First-principles data

crystal & space group & case & method & remark & result \\
\hline
Ba1 Bi2 Ni1 O12 Sr1 Te2 & R3, no. 146 & - & PBEsol & - & energy of formation -1.61 eV/atom \\
MgIr3 & I4/mmm & neutral Ir vacancy (site 1 of 2), 32-atom cell & r²SCAN+SOC & - & density of states within about 0.4 eV of the Fermi level 0.745 states/eV per atom \\
Mg1 N2 Zr1 & I4$_1$/amd, no. 141 & (101) face, film 16.0 angstroms in thickness & r2SCAN & - & mean distance to the nearest neighbour 2.153 Å; distance between the film's outermost nuclei 14.77 Å; shortest distance between two atoms 2.060 Å \\
D022 VAl3 & I4/mmm & (100) surface, 3.7 Å film & LDA & doubtful: it includes the strain energy of another functional's geometry & surface energy 2.27 J/m2 \\
Pd4 Sb4 Sr3 & Pmmm, no. 47 & neutral Sb$_{\mathrm{Pd}}$ (site 2 of 3), 33 atoms per supercell, pure elements as reference & r²SCAN+SOC & doubtful: it includes the strain energy of another functional's geometry & defect formation energy 1.62 eV \\
Bi1 Sb3 Te6 & P2$_1$/m, no. 11 & (010) face, film 6.4 angstroms in thickness & HSE06 & doubtful & ionization energy 4.54 eV \\
Pt1 S3 Se1 Sn1 & Cm, no. 8 & Sb$_{\mathrm{Se}}$ (next to 3 Sn), 1 out of 6 & LDA & doubtful: it includes the strain energy of another functional's geometry & substitution energy 1.68 eV \\
Ga1 In5 Se6 & P3m1, no. 156 & Pb$_{\mathrm{In}}$ (site 2 of 5), 1 out of 20 & HSE06+D3(BJ) & doubtful: it includes the strain energy of another functional's geometry & substitution energy 1.68 eV \\
Bi6 S4 Se2 Te3 & Cm, no. 8 & - & PET-OMat-S+D3(BJ) (machine-learned potential) & - & energy of formation -0.32 eV/atom \\
As1 Co1 S1 & Pmn2$_1$, no. 31 & - & PBEsol & - & density of states within about 0.4 eV of the Fermi level 0.164 states/eV per atom \\
LaYAsSb & R3m & (11-20) surface, 8.6 Å film & HSE12s & - & computed smallest direct gap 0.677 eV \\
CoPdNi2 & P3m1 & - & EAM (force field) & - & shear modulus (Hill average) 55.53 GPa; Young's modulus (Hill average) 148.5 GPa; elastic constant C11 244.9 GPa; elastic constant C12 134.3 GPa; elastic constant C13 91.99 GPa; elastic constant C33 245.4 GPa \\